Computed values

[PBEsol] PoCl₂ in P4/mmm, started as P4/mmm: formation energy from the elements = -0.33 eV per atom
[r²SCAN+D3(BJ)] TaPt₃Se₈ in C2/m, at 2 GPa: DOS near E_F (about ±0.4 eV) = 0.290 states/eV per atom
[evGW0@r²SCAN] germanium carbide in P6₃/mmc, -3.6% uniaxial strain along [0001]: theoretical direct band gap = 0.721 eV
[LDA] Ba₅In in P4/mmm, +1% uniaxial strain along [100]: theoretical VBM–CBM gap = 0.00 eV
[r2SCAN] CrMnSb₂O₈ in Cmmm, +1.5% shear strain between [010] and [100] (remark: doubtful: the gap is so narrow that the bands may be crossed or inverted): theoretical VBM–CBM gap = 0.04 eV
[r2SCAN] ordered Hf₀.₅Ti₀.₅Te₂ in P2/m: DOS near E_F (about ±0.4 eV) = 0.382 states/eV per atom
[PET-MAD-S 1.6 (machine-learned potential)] La₄Pd₃Rh in P1̄, P1 order with 50% unlike pairs: bulk modulus = 59 GPa
[HSE06] Mg₃Hg₃Se₄Te₂ in P3m1, at 2 GPa: mean atomic volume = 28.8 A^3/atom
[HSE06] InGeO₃ in P3̄1m: mean atomic volume = 14.6 A^3/atom
[PET-OMat-S (machine-learned potential)] Nb2Co3Al in P4/mmm: Voigt–Reuss–Hill shear modulus = 70.21 GPa, E_Hill = 187.2 GPa, elastic stiffness c11 = 269.1 GPa, elastic stiffness c12 = 143.0 GPa, elastic stiffness c13 = 145.6 GPa, elastic stiffness c33 = 280.7 GPa
[rev-vdW-DF2] ordered PbSe₀.₇₅Te₀.₂₅ in P4mm: mean atomic volume = 30.7 A^3/atom
[r²SCAN+D4] montroydite (HgO) in Pnma: effective mass of electrons = 1.18 m_0
[PBEsol] AgAl₆Sn in P4/mmm: formation energy from the elements = 0.08 eV per atom
[PBEsol] UCuSn in P63/mmc, +1% biaxial strain in the (0001) plane: unit cell dimension a = 4.892 Å, c = 5.582 Å, crystallographic density D_x = 12.06 g/cc, mean nearest-neighbour distance = 2.791 Å, minimum first-shell distance around Cu = 2.791 Å, longest center-to-vertex distance in the Cu coordination polyhedron = 3.150 Å
[optB88-vdW] NbSb in P2₁3: DOS near E_F (about ±0.2 eV) = 0.785 states/eV per atom
[PET-OMat-S (machine-learned potential)] SrAg₃ in R3̄m: bulk modulus = 36 GPa
[HSE06] Fr₃CuAg₂Bi₂ in C2/m: mean atomic volume = 40.8 A^3/atom
[PBEsol] In₂AlSb₃ in Cmmm: mean atomic volume = 26.1 A^3/atom
[r2SCAN] RuRh in P3̄m1, +3% uniaxial strain along [11-20], other dimensions held: mean nearest-neighbour distance = 2.648 Å, minimum first-shell distance around Ru = 2.626 Å, longest center-to-vertex distance in the Ru coordination polyhedron = 2.789 Å
[MACE-MPA-0 (machine-learned potential)] GeSiO3 in Pm-3m: formation energy from the elements = -1.82 eV per atom
[PBEsol] Ga₄Al₃Sb₃As₄ in Imm2 (remark: doubtful: the gap is so narrow that the bands may be inverted): effective mass of electrons = 0.04 m_0
[r2SCAN] MgSn₂As₂ in Cmc2₁: theoretical VBM–CBM gap = 0.00 eV
[MACE-MPA-0 (machine-learned potential)] RbKMoCl₄Br₂ in C2, +2.4% uniaxial strain along [001], other dimensions held: strain energy per atom = 0.911 meV/atom, axial stress under uniaxial loading (tensile positive) = 0.352 GPa
[PBEsol] MnFePtNi in Pmmm: unit cell dimension a = 3.643 Å, unit-cell parameter b = 3.666 Å, c = 3.692 Å, crystallographic density D_x = 12.28 g/cc, mean nearest-neighbour distance = 2.584 Å, minimum first-shell distance around Pt = 2.584 Å